Simulation summary

Task: estimate the LDA (SIESTA, unrelaxed, minimal basis) result for a Σ9(114) grain boundary in Mo with S for its roomy atom.
Answer: specific resistance 0.7576 fΩ m²

Task: estimate the r2SCAN (VASP, on a learned potential's structure, coarse mesh) result for a vacancy-containing Ru (10-13) grain boundary (large-volume Ru site vacant).
Answer: segregation energy per defect -0.273 eV and boundary energy 2.73 J/m²

Task: estimate the DFT-r2SCAN result for the boron impurity occupying silicon site 4 in plane 3, surrounded by 4 Si, at an amorphous Ti0.50Si0.50 contact on silicon (sample 14).
Answer: volume added by the dopant -10.2 Å³, energy left once the dopant is taken out 0.00017 eV and volume change left once the dopant is taken out, in size 0.25 Å³

Q: What does r2SCAN (VASP, on a learned potential's structure) give for the Se jump along the Si(IV)–N–Si(IV) linkage with N in place of O in a-SiO2 model B (across no. 1, θ(Si–O–Si) = 114°)?
A: The energy change in the hop is -0.167 eV and the migration barrier is 0.59 eV.